Simulation summary

Task: estimate the HSE06 on r2SCAN+rVV10 geometries result for 1L-SnS (SnS-type) (with +4% strain applied biaxially, polarization flipped uniformly at constant lattice parameters) (remark: not checked against measurements; not at this method's own saddle).
Answer: switching barrier 143.59 meV per 4-atom cell